DFT results

At the DD-PBE0 on HSE06 geometries level, Ni on the Ga site in GaN (gallium nitride) (charge 0, spin 3/2, about C3v symmetry, nucleus: Ga with 4 N at 1.95 Å, 5.18 Å from the atom with the most spin) (remark: the isotropic part lacks core polarization) shows a ⁶⁹Ga isotropic hyperfine coupling of -1.62 MHz and a b(⁶⁹Ga) (axial hf term, A∥ = a + 2b) of 0.03 MHz.
At the r2SCAN on HSE06 geometries level, Mg on the Ga site in β-gallium oxide (charge 0, spin 1/2, on the Ga site with 6 O at a mean 2.00 Å, about C1 symmetry, nucleus: Ga with 4 O at 1.81 to 1.86 Å, 3.29 Å from the atom with the most spin) (remark: the isotropic part lacks core polarization; in a test radical the isotropic part was over 25% off the all-electron value) shows a ⁶⁹Ga isotropic hyperfine coupling of -14.2 MHz and a b(⁶⁹Ga) (axial hf term, A∥ = a + 2b) of 0.61 MHz.
At the DD-PBE0 on HSE06 geometries level, a zinc divacancy in monoclinic InGaZnO4 (IGZO) (space group P2/m) (Ga and Zn ordered in rows, charge -1, spin 1/2, about C1 symmetry, nucleus: Ga with 5 O at 1.88 to 2.06 Å, 2.89 Å from the atom with the most spin) (remark: the isotropic part lacks core polarization) shows a ⁶⁹Ga isotropic hyperfine coupling of -44.1 MHz and a b(⁶⁹Ga) (axial hf term, A∥ = a + 2b) of 1.57 MHz.